Calculated properties

Compound & Space group & System & Functional & Remark & Result \\
\hline
thermal ALD of RuAl on Al-terminated RuAl(100) from Ru(acac)2(CO)2, then AlCl3, then H2 & - & doses: 10 Pa for 2 s then 100 Pa for 10 s then 100 Pa for 10 s, with 5 s purges, acac: acetylacetonate & a mean-field microkinetic model on rev-vdW-DF2 (worse than guessing on published processes) & this model missed its lab check; the model has no sink for the precursor's carbon, so any that stays limits growth; saturation is unsure, as dense layers rebuild the surface; no growth of RuAl, with solid Al2O3 favoured; that may be false, as this functional puts deposition too far uphill; not yet steady & net Al growth per cycle at 300 °C -0.0086 atoms/nm²; net Ru growth per cycle at 300 °C 0.00 atoms/nm²; net Al growth per cycle at 400 °C 0.10 atoms/nm²; net Ru growth per cycle at 400 °C 0.088 atoms/nm² \\
amorphous SiO$_{2}$ with 4.1 OH/nm² & - & band of the symmetric Si-O stretch of O bonded to C and Si (mixed with the skeletal bend at Si bonded to C and three O; Si-C stretch of CH2 bonded to C and Si; one mode per cell) at the reacting site after the step O-H* + Si(nPr)(OMe)3 → O-Si(nPr)(OMe)2* + MeOH, cell area 1.5 nm² & PBEsol & not checked against measurements; one small patch, and a learned potential made the glass; the product may have lower forms; rough, from few k-points & total in-plane IR intensity per cell (both components added) 130 km/mol \\
hydroxylated m-HfO$_{2}$($\bar{1}$11) with terminal and bridging OH coverages of 2.3 and 2.3 nm⁻² & - & surface Hf atom (bonded to 6 O, and to C of the adsorbate; 1.6 Å below the adsorbate-free surface's top heavy atom) beside intact adsorbed RuCp2, surface coverage 0.76 nm⁻² & HSE06 ΔSCF on r²SCAN+rVV10 geometries & its lab check passed, but had no case like this; its calibration, in a metal, may not carry over; less sure, as electrons probably drifted into a level that the hole pulls down; less sure for a transition metal in a compound & Hf 4f7/2 binding energy (referenced to the vacuum level of the adsorbate-free surface, calibrated to one measured line) 21.59 eV \\
thermal ALD of Mo on Mo(110) from Mo(acac)3, then N2O & - & doses: 10 Pa for 2 s then 100 Pa for 10 s, with 5 s purges, acac: acetylacetonate & a mean-field microkinetic model on optB88-vdW//rev-vdW-DF2 (worse than guessing on published processes) & this model missed its lab check; the precursor already loosens a ligand as it lands; the model has no sink for the precursor's carbon, so any that stays limits growth; saturation is unsure, as dense layers rebuild the surface; self-limited growth, with solid MoO2 favoured & net Mo growth per cycle at 400 °C 1.2 atoms/nm² \\
Si(111), with one H on each top Si atom & - & etch step (*Si)SiH2Cl + HF(g) → *SiH + SiH2ClF(g) (HF breaking the last Si-Si back bond), 1.15 nm² cell & transition-state theory on rev-vdW-DF2//r²SCAN+rVV10 & r2SCAN+rVV10 missed its lab check on barriers & log10 of the rate of passing over the activation barrier in s⁻¹ per available site, gas reactant at 1 Torr, 25 °C -17.4; log10 of the rate of passing over the activation barrier in s⁻¹ per available site, gas reactant at 1 Torr, 250 °C -8.8; log10 of the rate of passing over the activation barrier in s⁻¹ per available site, gas reactant at 1 Torr, 600 °C -4.2; log10 k (k in s⁻¹) at 25 °C, starting from the adsorbed state -11.6; log10 k (k in s⁻¹) at 250 °C, starting from the adsorbed state -1.7 \\
diffusion of the interstitial N in bulk CsCl-type IrAl & - & - & RPBE & not checked against measurements & diffusion barrier 0.44 eV \\
gas-phase dissociative ionization e⁻ + SnEt2Cl → SnEt2 + Cl⁺ + 2 e⁻ & - & - & PBE0-D3(BJ)//ωB97X-D3(BJ) & not checked against measurements & E$_{th}$ (thermochemical, 0 K) 16.14 eV \\
the gas-phase dissociative electron attachment e⁻ + ZrCl4(OMe2) → ZrCl3(OMe2) + Cl⁻ & - & - & r²SCAN-D4//ωB97X-D3(BJ) & not checked against measurements & E$_{th}$ (thermochemical, 0 K) 1.20 eV \\
a-Si:H with 10 at.% H (H$_{12}$Si$_{108}$ model) & - & reaction Si-Si + NH3 → Si-NH2 + H-Si of one molecule with one Si-Si bond, attack on Si with 4 Si neighbours at one 2.49 Å bond chosen for a low-lying transition state, the departing Si having 4 Si neighbours at 82°, 111° and 132° to the bond & transition-state theory on r²SCAN+rVV10 & not checked against measurements; a learned potential made the glass; the highest of 2 saddles; no tunnelling or back reaction & log₁₀(k$_{0}$/s⁻¹) at 25 °C, with the zero-point term absorbed into the prefactor k$_{0}$ 14.9; lg k at 400 °C (rate constant k in s⁻¹, reactant molecule already beside the bond) 9.4; log₁₀(k$_{0}$/s⁻¹) at 400 °C, with the zero-point term absorbed into the prefactor k$_{0}$ 13.3; lg k at 900 °C (rate constant k in s⁻¹, reactant molecule already beside the bond) 10.5; log₁₀(k$_{0}$/s⁻¹) at 900 °C, with the zero-point term absorbed into the prefactor k$_{0}$ 12.8 \\
an extra F atom in amorphous Ta2N & - & in one cell, at the most stable site, with nearby atoms Ta 2.14, Ta 2.16, Ta 2.21 Å away & r²SCAN & a most stable site has a host atom moved to another place, and a lower one may have been missed; a learned potential made the glass & F Bader charge -0.81 e; rough estimate of the partial volume of fluorine 5.2 Å³; largest shift in a host atom's position (one nitrogen atom) 1.65 angstrom \\
gas-phase dissociative ionization e⁻ + WO2H(OiPr) → WO2H⁺ + OiPr + 2 e⁻ & - & - & ωB97M-V//ωB97X-D3(BJ) & not checked against measurements & E$_{th}$ (thermochemical, 0 K) 14.20 eV \\
Ge,Ti-codoped polar orthorhombic ZrO$_{2}$ (Pca2₁) with 3.12% Ge and 3.12% Ti on the cation sites & - & cell and ions relaxed to zero stress, single Zr$_{30}$GeTiO$_{64}$ SQS cell & r²SCAN+rVV10 & not checked against measurements & mean optical dielectric constant 5.08 \\
gas-phase dissociative ionization e⁻ + LaHEt2 → LaEt2 + H⁺ + 2 e⁻ & - & - & CCSD(T)//ωB97X-D3(BJ) & not checked against measurements & E$_{th}$ (thermochemical, 0 K) 16.57 eV \\
OH/CoSi$_{2}$(110) with mixed Co/Si termination & - & - & r²SCAN+rVV10//rev-vdW-DF2 & the same calculation in rev-vdW-DF2 missed its lab check & formation energy referenced to gas-phase H$_{2}$O and H$_{2}$ -1.13 eV \\
elementary step W(C$_{2}$H$_{5}$)F* + * → W(C$_{2}$H$_{5}$)* + F* on W(110) & - & - & r²SCAN+rVV10//rev-vdW-DF2 & the same calculation in rev-vdW-DF2 missed its lab check & forward barrier E$_{a}$,fwd, referenced to the adsorbed reactant 1.14 eV \\
intrinsic (111) stacking fault in a random A1-type Cu$_{0.917}$Ag$_{0.083}$ solid solution & - & in the absence of segregation & r²SCAN & rough & increase in separation across the fault, along the fault normal 0.02 angstrom \\
bcc tantalum & - & relaxed using the r2SCAN functional & HSE06 & - & v$_{F}$ (Fermi-surface average) 7.82 ×10⁵ m/s \\
cubic indium oxide & - & Mo on the In site, C2 site of the In sublattice, net charge +3 & HSE06 & - & on-site spring constant k$_{min}$ of molybdenum in the most compliant direction 34.9 eV/Å²; on-site IFC of Mo (intermediate axis) 40.2 eV/Å²; Mo self-force constant along the stiffest principal axis 47.9 eV/Å² \\
Ga dangling bond with two As and one O back-bond near the Al$_{2}$O$_{3}$/cation-terminated In$_{0.5}$Ga$_{0.5}$As(001) interface & - & 0.5 Å into the In0.5Ga0.5As from interface 2, the lower cation-terminated (001) face of In0.5Ga0.5As against Al2O3, total charge 0, reaction: Ga-H + H2O → Ga-OH + H2 & r²SCAN & one path at one site in one model; an end point may not be fully relaxed; more than one step, with one saddle converged; not checked against measurements & activation barrier in the forward direction 0.79 eV \\
polar orthorhombic (space group No. 29) ZrO$_{2}$ co-substituted with Gd (12.5% of cation sites) and Si (6.25% of cation sites) plus compensating O-site vacancies (3.12% of O sites) & - & zero stress, single Zr$_{26}$Gd$_{4}$Si$_{2}$O$_{62}$ SQS, single domain, axis 1 ∥ long axis, axis 3 ∥ P (fluorite reference) & r²SCAN & not checked against measurements; the polar phase is strongly distorted & piezoelectric coefficient d$_{31}$ 0.4 pm/V; piezoelectric coefficient d$_{32}$ -2.1 pm/V; piezoelectric coefficient d$_{15}$ 1.6 pm/V; piezoelectric coefficient d$_{24}$ 13.5 pm/V \\
gas-phase reaction Ir(MeCp)(C4H6) → Ir(MeCp) + butadiene & - & C4H6: butadiene & PBE0-D3(BJ) & - & minimum Ir-C distance to the leaving ligand in the reactant 2.108 angstrom; max. Ir-C bond length, leaving ligand in reactant 2.120 angstrom; Σ(Wiberg-Mayer bond orders) to the leaving ligand 2.00; Bader fragment charge of the leaving ligand before dissociation -0.34 e; electronic bond dissociation energy without fragment relaxation 707 kJ mol⁻¹ \\
gas-phase dissociative ionization e⁻ + SnMe3(OH) → SnMe3 + OH⁺ + 2 e⁻ & - & - & B2GP-PLYP-D3(BJ)//ωB97X-D3(BJ) & not checked against measurements & E$_{th}$ (thermochemical, 0 K) 17.00 eV \\
elementary step Al(CH$_{3}$)Cl* → AlCl* + CH$_{3}$* on θ-CuAl$_{2}$(001) with Al termination & - & - & r²SCAN+rVV10//rev-vdW-DF2 & this method puts whole depositions too far uphill & surface reaction energy ΔE, each adsorbate in its own cell 0.44 eV \\
(111) superlattice composed of the perovskites SrTiO$_{3}$ and BaTiO$_{3}$ & - & repeat unit of 1 + 1 cation layers, cell fully relaxed in R3m, pseudocubic a, b, c from shortest to longest & LDA & the same calculation in r2SCAN+rVV10 missed its lab check; the cell is polar, so this may be a frozen ferroelectric's response; omits the quantum motion that keeps real SrTiO3 non-polar & frequency of the soft mode polarized along a 82 cm^-1; ω$_{soft}$ (E ∥ b) 82 cm^-1; soft-mode wavenumber along c 82 cm^-1; ratio of the soft-mode dielectric strength to the ionic permittivity along a 0.63; fractional soft-mode contribution to ε$_{ion}$ along b 0.63; relative weight of the soft mode in the phonon part of the permittivity (E ∥ c) 0.63 \\
NH$_{3}$* + F* → NH$_{2}$* + HF* on Al-terminated Al$_{3}$Ti(110) & - & - & rev-vdW-DF2 & this method missed its lab check; a lower minimum lies just before the saddle & barrier height from the separately adsorbed reactants 1.44 eV \\
free-standing TiO$_{2}$(101) thin film (rutile, P42/mnm, 6 cation layers) & - & 2×1 supercell, 3 H$_{2}$O adsorbed on each surface per 50 Å² cell & r²SCAN+rVV10 & not checked against measurements; sensitive to the arrangement of H & mean d(cation–OH) for OH bonded to 2 cations on the face with higher E$_{vac}$ 2.01 angstrom; mean Bader charge on OH coordinated to 2 cations on the higher-vacuum-level side -0.63 e; ⟨d(H$_{2}$O–cation)⟩ for H$_{2}$O bound to 1 cation (higher-vacuum-level surface) 2.19 angstrom; average Bader charge of H$_{2}$O bonded to 1 cation on the surface with the higher vacuum level 0.01 e \\
solid Al(C8H19N2)Cl2 (C8H19N2 has SMILES CN(C)CC[N-]C(C)(C)C) & - & molecular crystal, P21, Z = 2 (primitive cell) & rev-vdW-DF2 & - & calculated density 1.299 g/cm3; lattice parameter (unique axis) 9.136 angstrom \\
hexagonal wurtzite GaN with a cation-site Be fraction of 8.33% and an anion-site O fraction of 8.33% & - & cell and ions relaxed to zero stress, single Ga$_{44}$Be$_{4}$N$_{44}$O$_{4}$ SQS cell & LDA & the same calculation in r2SCAN+rVV10 missed its lab check & optical dielectric constant normal to the c-axis 5.46; ε∞ (E ∥ c) 5.62 \\
the gas-phase dissociation Zr(OMe)3⁻ → Zr(OMe)2⁻ + OCH3 & - & - & ωB97M-V//ωB97X-D3(BJ) & not checked against measurements & dissociation energy at 0 K 4.71 eV \\
gas-phase reaction InCl2(NEt2) → InCl2 + NEt2 & - & - & PBE0-D3(BJ) & not checked against measurements & BDE at 298 K 214.9 kJ mol⁻¹; reaction entropy change at 298 K, 1 bar 179 J/(mol K) \\
CF on p(2×2)-O/Ir(111), 0.25 ML O in fcc hollows & - & non-dissociative adsorption, θ = 0.98 nm⁻² & rev-vdW-DF2 & not checked against measurements; at best metastable, as a reacted form is lower in r2SCAN+rVV10; a bond of the surface opens & binding energy to the surface (negative if bound) -5.42 eV \\
tetragonal MgPd$_{5}$P & P4/mmm & J ⟂ [1$\bar{1}$0] within the (111) surface plane, single crystal, Fuchs-Sondheimer-type diffuse surfaces with p = 0 & r²SCAN + a Boltzmann size-effect model & not checked against measurements; its bulk resistivity comes from a calculation that missed its lab check & 295 K resistivity of a 5 nm-thick film 25.0 μΩ cm; 295 K resistivity of a 10 nm-thick film 17.2 μΩ cm; 295 K resistivity of a 20 nm-thick film 13.1 μΩ cm \\